DFT results

clean GaAs(001) with the β2(2×4) reconstruction, neutral Te atom on As's site, 2.55 nm² cell by r2SCAN+rVV10 (remark: the reference has a trapped carrier, so it depends on that one's depth) → average bond length between Te in the outermost atomic layer and its host neighbors 2.71 Å, mean length of the Te atom's bonds to the host (in the third atomic layer (a fourfold site)) 2.76 Å, mean length of the Te atom's bonds to the host (in the third atomic layer (a threefold site next to one anion)) 2.71 Å, average Te bond length to host neighbours, 5th atomic layer 2.73 Å, mean length of the Te atom's bonds to the host (in the seventh atomic layer) 2.70 Å
H/Si(001)-(2×1) with ε∥ = −3.0%, neutral Te atom on Si's site, 2.22 nm² cell by r2SCAN+rVV10 → mean Te–host bond distance at a ninth-layer site 2.62 Å, mean host–Te bond length for substitutional Te in the top atomic layer, minus that site's H 2.62 Å